Computed values

When Co4Al5Si (C2/m) is calculated with DFT (r2SCAN), the ΔEf is -0.38 eV/atom. We ran DFT (r2SCAN) on the interface between B2Ca2O5 and 4H-SiC (remark: a learned potential made the glass) and found that its density of the insulating layer is 2.37 g/cm³ and its insulator's high-frequency relative permittivity ε∞ is 2.52.